DFT results

Crystal	Space group	System	Theory	Remark	Result
W	Im-3m	ordered alloy with Se on 1 of 16 W sites, neutral W15Se cell of symmetry Pm-3m, in tension along [100], other stresses relaxed	r2SCAN	-	strain energy (at 1% tensile strain) 1.8 meV/atom; strain energy (at 2.5% tensile strain) 10.6 meV/atom; strain energy (at 5% tensile strain) 39.6 meV/atom; strain energy (at 7.5% tensile strain) 82.2 meV/atom; strain energy (at 10% tensile strain) 134.2 meV/atom; strain energy (at 12.5% tensile strain) 191.7 meV/atom
GaAs	#216	in shear on (111) along [1-10], other stresses relaxed	r2SCAN	-	strain energy (at 21% shear strain) 111.8 meV/atom; strain energy (at 24.5% shear strain) 147.2 meV/atom; strain energy (at 28% shear strain) 184.6 meV/atom; strain energy (at 31.5% shear strain) 223.2 meV/atom; strain energy (at 35% shear strain) 261.4 meV/atom; strain energy (at 38.5% shear strain) 298.0 meV/atom
VN	#225	in shear on (001) along [110], other stresses relaxed	r2SCAN	in r2SCAN the structure is unstable, or nearly so, even before it's strained; run without spin, though a magnetic state lies lower at the highest stress	strain energy (at 40.2% shear strain) 448.5 meV/atom; strain energy (at 42% shear strain) 483.4 meV/atom
Ag	Fm-3m	in tension along [211], other stresses relaxed	r2SCAN	-	strain energy (at 1% tensile strain) 0.4 meV/atom; strain energy (at 2.5% tensile strain) 2.5 meV/atom; strain energy (at 5% tensile strain) 9.8 meV/atom; strain energy (at 7.5% tensile strain) 21.0 meV/atom